Calculated properties

When a (110) slab of CoAgAl2 [P4/mmm] (6.0 Å thin film) is calculated with DFT (PBEsol), the calculated band gap is 0.00 eV.

When a (11-20) slab of HgZnS2 [R3m] (7.9 Å thin film) is calculated with HSE06@PBE, the calculated band gap is 2.34 eV.